Computed values

[HSE06 on r2SCAN geometries] amorphous-phase InGaZnO4, O atom (bonded to 2 Ga and 1 Zn; 3.88 Å from the defect) at an O vacancy holding one H (charge -1; as H on metal; the missing O was bonded to 2 In and 1 Zn; nearest metals In at 2.0 Å, In at 2.1 Å, Zn at 2.4 Å, Ga at 2.8 Å and Ga at 2.9 Å) (remark: such values missed their lab check; a learned potential made the glass; metals trap two of the electrons, and in HSE06 such forms are almost never as stable as charge +1): ¹⁷O quadrupolar coupling constant C_Q = 4.31 MHz